DFT results

| Compound | Symmetry | Case | Theory | Volume [Å³/atom] |
|---|---|---|---|---|
| wurtzite SiGe | P6₃mc | (0001) biaxial strain, ε = +3% | r2SCAN meta-GGA | 23 |